Calculated properties

Compound & Space group & System & Method & Remark & Result \\
\hline
GaInMg2 & No. 123 & Zn_In center, 12.5% Zn & DFT (LDA) & - & density of states within about 0.4 eV of the Fermi level 0.366 states/eV per atom \\
ScHf2Ir9 & P4/mmm & neutral Ir vacancy (site 1 of 4), 24-atom cell, from the pure elements & DFT (LDA) & doubtful: it includes the strain energy of another functional's geometry & formation energy 3.23 eV \\